Calculated properties

| crystal | system | functional | remark | result |
|---|---|---|---|---|
| GaMe3 adsorbed on GaN(0001), with H on three in four of the top Ga atoms | coverage 0.95 per nm², intact | r2SCAN+rVV10 | not checked against measurements; the slab has an unscreened polarization field; at best metastable, as a reacted form is lower in r2SCAN+rVV10; a bond of the surface opens | adsorption energy E_ads (negative = exothermic) -1.24 eV |
| SiH4 adsorbed on a PtSi(011) slab (axes b < a < c), Si-terminated and precovered with 5.1 F per nm² | A = 1.58 nm² | rev-vdW-DF2 | this method missed its lab check on clean surfaces; it may split as it lands | E_ads (negative if bound) -0.25 eV; ΔE_ads relative to the clean surface (positive = weaker adsorption) -0.03 eV |
| SF6 on the wurtzite ZnO (10-10) surface, bare | coverage 0.75 × 10¹⁴ cm⁻², molecular state | HSE06-D3//r2SCAN+rVV10 | not checked against measurements | adsorption energy E_ads (negative = exothermic) -0.30 eV |
| GaMe3 adsorbed on bare Si(111), with adatoms and rest atoms (2×2) | coverage 0.65 × 10¹⁴ cm⁻², molecular state | RPBE-D3//r2SCAN+rVV10 | the same calculation in r2SCAN+rVV10 missed its lab check; at best metastable, as a reacted form is lower in r2SCAN+rVV10 | adsorption energy E_ads (negative = exothermic) -0.79 eV |
| atomic I adsorbed on Al-terminated θ-CuAl2(001) precovered with 3.4 CH3CH(CH2)CH3 per nm² | A = 1.46 nm² | r2SCAN+rVV10//rev-vdW-DF2 | the same calculation in rev-vdW-DF2 missed its lab check on clean surfaces; the surface itself rearranges | E_ads (negative if bound) -2.87 eV; ΔE_ads relative to the clean surface (positive = weaker adsorption) 0.11 eV |
| RhCl3 adsorbed on Si-terminated RhSi(011) (MnP type, axes b < a < c) carrying 8.2 preadsorbed I per nm² | A = 1.58 nm² | r2SCAN+rVV10//rev-vdW-DF2 | the same calculation in rev-vdW-DF2 missed its lab check on clean surfaces; the layer rearranges into a higher form than its reference, and a lower one may exist | E_ads (negative if bound) -2.52 eV |
| atomic I adsorbed on Ni/Si-terminated NiSi(111) precovered with 0.6 iPr-dad per nm² | 1.54 nm² cell, iPr-dad: 1,4-diisopropyl-1,4-diazabutadiene | optB88-vdW//rev-vdW-DF2 | the same calculation in rev-vdW-DF2 missed its lab check on clean surfaces | E_ads (negative if bound) -2.91 eV |
| N2 adsorbed on H-terminated 4H-SiC(0001), with one H on each top Si atom | coverage 1.02 × 10¹⁴ cm⁻², molecular state | RPBE-D3//r2SCAN+rVV10 | not checked against measurements | adsorption energy E_ads (negative = exothermic) -0.08 eV |
| Ru(Me-amd)2(CO)2 adsorbed on Ru(10-15) precovered with 5.9 Si per nm² | 1.69 nm² cell, Me-amd: N,N'-dimethylacetamidinate | rev-vdW-DF2 | this method missed its lab check on clean surfaces; an adsorbed state may be short-lived | E_ads (negative if bound) -2.66 eV |
| Mo(CO)6 on Si0.5Ge0.5(100) where every dimer has OH on its Si atom and H on its Ge atom, these alternating sides along the row | coverage 0.82 × 10¹⁴ cm⁻², molecular state | ωB97M-V//r2SCAN+rVV10 | not checked against measurements; one random arrangement of the alloy | adsorption energy E_ads (negative = exothermic) -0.68 eV |
| Si2H6 adsorbed on the Si/Ti termination of Ti5Si3(0001) | - | rev-vdW-DF2 | this method missed its lab check; the program warned about an electronic state | E_ads (negative if bound) -2.52 eV; E_form using SiH4 gas and H2 gas as references -2.41 eV |
| cyclo[C(CH2CH3)CH2CH2CH2CH] adsorbed on Ir(100) | - | RPBE//rev-vdW-DF2 | the same calculation in rev-vdW-DF2 missed its lab check | E_ads (negative if bound) -0.14 eV; E_form using CH4 gas and H2 gas as references 6.65 eV |
| Ru(Me-amd)2(CO)2 adsorbed on Al-terminated RuAl(100) precovered with 1.9 CH3CH(CH2)CH3 per nm² | 1.61 nm² cell, Me-amd: N,N'-dimethylacetamidinate | rev-vdW-DF2 | this method missed its lab check on clean surfaces | E_ads (negative if bound) -2.52 eV; ΔE_ads relative to the clean surface (positive = weaker adsorption) -0.33 eV |
| aniline adsorbed on AlN(10-10), with one NH2 on each top Al and one H on each top N | coverage 1.08 × 10¹⁴ cm⁻², molecular state | rev-vdW-DF2//r2SCAN+rVV10 | not checked against measurements | adsorption energy E_ads (negative = exothermic) -0.57 eV |
| SiH2I2 adsorbed on Si-terminated CoSi2(111) precovered with 3.4 (EtCp) per nm² | 1.49 nm² cell | r2SCAN+rVV10//rev-vdW-DF2 | the same calculation in rev-vdW-DF2 missed its lab check on clean surfaces; the layer has a lower arrangement that the search missed | E_ads (negative if bound) -0.51 eV |
| aniline adsorbed on hydroxylated α-Al2O3(0001), with 5.1 terminal OH and 5.1 bridging OH per nm² | coverage 0.73 × 10¹⁴ cm⁻², molecular state | HSE06-D3//r2SCAN+rVV10 | not checked against measurements; at best metastable, as a reacted form is lower in r2SCAN+rVV10; a bond of the surface opens | adsorption energy E_ads (negative = exothermic) -1.21 eV |
| O2 adsorbed on Rh(111) precovered with 1.3 hfac per nm² | 1.57 nm² cell, hfac: hexafluoroacetylacetonate | RPBE//rev-vdW-DF2 | the same calculation in rev-vdW-DF2 missed its lab check on clean surfaces | E_ads (negative if bound) -0.87 eV |
| H2O2 adsorbed on fluorinated bixbyite In2O3(111), with 3.4 bridging F per nm² | coverage 0.56 per nm², intact | ωB97M-V//r2SCAN+rVV10 | not checked against measurements | adsorption energy E_ads (negative = exothermic) -1.27 eV |
| Cl_ad on the Si-terminated NbSi2(10-12) slab already bearing 3.9 N(CH3)2 adsorbates per nm² | A = 1.53 nm² | optB88-vdW//rev-vdW-DF2 | the same calculation in rev-vdW-DF2 missed its lab check on clean surfaces; the surface itself rearranges | E_ads (negative if bound) -3.66 eV; ΔE_ads relative to the clean surface (positive = weaker adsorption) 0.02 eV |
| SiMe3F adsorbed on bare monoclinic HfO2(-111) | coverage 0.76 per nm², intact | rev-vdW-DF2//r2SCAN+rVV10 | not checked against measurements; at best metastable, as a reacted form is lower in r2SCAN+rVV10 | adsorption energy E_ads (negative = exothermic) -0.88 eV |
| HCl adsorbed on Ni-terminated δ-Ni2Si(100) (axes b < a < c) precovered with 15.3 Si per nm² | A = 1.05 nm² | rev-vdW-DF2 | this method missed its lab check on clean surfaces | E_ads (negative if bound) -0.36 eV |
| AlFI2 adspecies on the Al termination of NiAl(100) | - | optB88-vdW//rev-vdW-DF2 | the same calculation in rev-vdW-DF2 missed its lab check | E_ads (negative if bound) -3.05 eV; ΔE_f [Al(s), HF(g), HI(g), H2(g) reference] -6.36 eV |
| SiH2(NHtBu)2 adsorbed on chlorinated rutile TiO2(110), with 2.6 terminal Cl and 2.6 bridging Cl per nm² | coverage 0.44 per nm², intact | ωB97M-V//r2SCAN+rVV10 | not checked against measurements; depends on the slab's thickness; at best metastable, as a reacted form is lower in r2SCAN+rVV10; a bond of the surface opens | adsorption energy E_ads (negative = exothermic) -1.46 eV |
| OH adsorbed on bare monoclinic WO3(001) | coverage 0.92 per nm², intact | r2SCAN+rVV10 | not checked against measurements | adsorption energy E_ads (negative = exothermic) -1.07 eV |
| OH over a complete fcc-hollow H adlayer on Co(0001) | coverage 1.19 × 10¹⁴ cm⁻², molecular state | r2SCAN+rVV10 | not checked against measurements; at best metastable, as a reacted form is lower in r2SCAN+rVV10; a bond of the surface opens | adsorption energy E_ads (negative = exothermic) -2.18 eV |
| SiH(NMe2)3 adsorbed on fluorinated rutile SnO2(110), with 4.7 terminal F and 4.7 bridging F per nm² | coverage 0.78 × 10¹⁴ cm⁻², molecular state | r2SCAN+rVV10 | not checked against measurements; the gap nearly closes, so it's sensitive to the cell and method; depends on the slab's thickness; at best metastable, as a reacted form is lower in r2SCAN+rVV10 | adsorption energy E_ads (negative = exothermic) -1.49 eV |
| Hf(NEtMe)4 adsorbed on bare Ta(110) | coverage 0.81 × 10¹⁴ cm⁻², molecular state | rev-vdW-DF2 | the same calculation in r2SCAN+rVV10 missed its lab check | adsorption energy E_ads (negative = exothermic) -2.81 eV |
| N2H4 adsorption complex on clean Cu(100) | coverage 0.99 × 10¹⁴ cm⁻², molecular state | rev-vdW-DF2 | the same calculation in r2SCAN+rVV10 missed its lab check | adsorption energy E_ads (negative = exothermic) -1.02 eV |
| chd adsorbed on Mo(110) precovered with 10.7 F per nm² | 1.12 nm² cell, chd: 1,3-cyclohexadiene | RPBE//rev-vdW-DF2 | the same calculation in rev-vdW-DF2 missed its lab check on clean surfaces; the layer rearranges into a higher form than its reference, and a lower one may exist; the layer has a lower arrangement that the search missed | E_ads (negative if bound) -0.24 eV; ΔE_ads relative to the clean surface (positive = weaker adsorption) 0.76 eV |
| Pt(111) with adsorbed BF3 | - | optB88-vdW//rev-vdW-DF2 | the same calculation in rev-vdW-DF2 missed its lab check | E_ads (negative if bound) -0.28 eV; formation energy referenced to gas-phase HF, BH3 and H2 -4.50 eV |
| acetic acid adsorbed on hydroxylated MgO(111), with 13.1 bridging OH per nm² | coverage 1.09 × 10¹⁴ cm⁻², molecular state | r2SCAN+rVV10 | not checked against measurements | adsorption energy E_ads (negative = exothermic) -0.89 eV |
| SiH3CH3 on Si-terminated tetragonal MoSi2(112) with 6.5 CH3 nm⁻² preadsorbed | A = 1.24 nm² | optB88-vdW//rev-vdW-DF2 | the same calculation in rev-vdW-DF2 missed its lab check on clean surfaces; the surface itself rearranges; the layer rearranges into a lower form than its reference; may include a further rebuilding of the surface | E_ads (negative if bound) -0.33 eV; ΔE_ads relative to the clean surface (positive = weaker adsorption) 0.05 eV |